[TASK] near-interfacial V_O with a neighboring 2 O → 2 N substitution in the a-SiO2/a-InGaZnO4 stack (model 2), depth in a-InGaZnO4 = 6.6 Å, relative to interface 1 (remark: one site in one model; shallow levels aren't counted; involves a charge at which two N have bonded as N2 or its anion; the defect moves or rebonds away from this site; includes a wider rearrangement of the stack): stable charge with the Fermi level at the VBM of amorphous InGaZnO4 = 6 e